Computed values

splitting of CH2C(CH)CH2* into CH2CCH2* + CH* on the mixed aluminum/iridium-terminated IrAl(110) surface; RPBE//rev-vdW-DF2 (remark: not checked against measurements); reaction energy relative to isolated adsorbed species, without coadsorbate interactions 0.21 eV
Os2Al3 in I4/mmm; r2SCAN (remark: not checked against measurements); SF,open/SF,total 100 %
gas-phase dissociative electron attachment e⁻ + CoEt(CO)3 → CoEt(CO)2⁻ (rearranged) + CO; r2SCAN-D4//ωB97X-D3(BJ) (remark: not checked against measurements; the double hybrid and the other functionals disagree); reaction threshold energy from thermochemistry at 0 K 0.46 eV
Cu vacancy on Al/Cu-terminated D513 Cu2Al3(11-20), ideal cut; r2SCAN (remark: this method missed its lab check on pure metals' adatoms; this ideal face wouldn't be stable in equilibrium); migration barrier along [001] 1.28 eV; E_f + Em, diffusion ∥ [001], stoichiometric, 300 °C 1.76 eV; barrier height for migration crosswise to [001] 1.30 eV; total activation energy of diffusion (E_form + E_mig), direction perpendicular to [001], stoichiometric crystal at 300 °C 1.78 eV
indium gallium zinc oxide in R3m, Ta_Zn, ordered model, charge +3, no free-carrier scattering, 1e20 defects/cm³; PBEsol (partly with r2SCAN force constants) + T-matrix and Boltzmann transport (remark: the same calculation in r2SCAN missed its lab check on dopants that give free carriers; the defect's scattering is probably a little low; the real, disordered material conducts heat much less well); mean phonon-defect scattering rate at 0.5 THz (force-constant perturbation only) 0.084 ns⁻¹; mean phonon-defect scattering rate at 1 THz (force-constant perturbation only) 1.5 ns⁻¹; mean phonon-defect scattering rate at 1.5 THz (force-constant perturbation only) 12 ns⁻¹; mean phonon-defect scattering rate at 2 THz (force-constant perturbation only) 170 ns⁻¹; mean phonon-defect scattering rate at 3 THz (force-constant perturbation only) 50 ns⁻¹; mean phonon-defect scattering rate at 4 THz (force-constant perturbation only) 90 ns⁻¹
isolated system of one neutral zirconium atom and one neutral mercury atom, lowest electronic state found, spin-unrestricted; scalar-relativistic r2SCAN; expectation value of the S² operator with the atoms 0.8 Å apart 2.01; expectation value of the S² operator with the atoms 0.9 Å apart 2.01; expectation value of the S² operator with the atoms 1 Å apart 6.02; expectation value of the S² operator with the atoms 1.1 Å apart 6.02; expectation value of the S² operator with the atoms 1.2 Å apart 6.01; expectation value of the S² operator with the atoms 1.3 Å apart 6.01
reaction [Al(H2O)6]³⁺ + C7H5O2⁻ ⇌ [Al(C7H5O2)(H2O)5]²⁺ + H2O in aqueous solution, ligand, in any protonation state: benzoate; ωB97M-V/C-PCM//B3LYP-D4 with no outer waters (remark: the same calculation in ωB97M-V/SMD missed its lab check); log₁₀ K_bind (25 °C) 21.0
amorphous mixed oxide of indium, gallium and zinc in the atomic proportions 3:1:2, O atom (bonded to 2 In and 2 Zn; 3.57 Å from the defect) at interstitial H (charge -1; as H on metal; nearest metals Ga at 1.6 Å, Zn at 2.1 Å, In at 3.1 Å, Zn at 3.2 Å and In at 3.3 Å); HSE06 on r2SCAN geometries (remark: such values missed their lab check; a learned potential made the glass; usually not the lowest form at this charge; includes a lasting rearrangement of the glass); C_Q(¹⁷O) 2.83 MHz
indium antimonide-I, Ge_In; HSE06 (remark: this method missed its lab check); maximum stable charge state 1 e; q_min (lowest stable charge state) 0.00 e
amorphous Al2O3 with 7.2 OH per nm², surface Al atom (bonded to 4 O, and to C of the adsorbate; 1.5 Å below the adsorbate-free surface's top heavy atom) beside reacted InMe3 (split into C2H6In (on O) and CH3 (on Al)), coverage 0.90 per nm²; PBEsol ΔSCF on r2SCAN+rVV10 geometries (remark: its lab check passed, but had no case like this; one small patch, and a learned potential made the glass; the surface is metastable, as it has a lower form; its calibration, in a metal, may not carry over; other products may be lower); EB(Al 2p3/2) (adsorbate-free surface E_vac = 0, calibrated to one experimental line) 78.81 eV
Cl/Si0.5Ge0.5(100)-(2×1) (two Cl per dimer, one on each atom), reaction Cl* + AsH3 → AsH2* + HCl, 1.22 nm² cell; ωB97M-V//r2SCAN+rVV10 (remark: r2SCAN+rVV10 missed its lab check on barriers; one random arrangement of the alloy); reaction barrier from the adsorbed state 1.14 eV; energy of the transition state with respect to the separated reactants 0.96 eV
4H-silicon carbide in P6_3mc, Ru_Si, in its lowest form at each charge; r2SCAN (remark: not checked against measurements); P_min (q = -1, EF at VBM), lowest principal value of the elastic dipole tensor Pij (P > 0 for expansion) 5.2 eV; intermediate principal value of the elastic dipole tensor (positive = expansive) for charge state -1, Fermi level at the VBM 5.2 eV; elastic dipole tensor, max. principal value (q = -1, EF at VBM, > 0 for expansion) 15.4 eV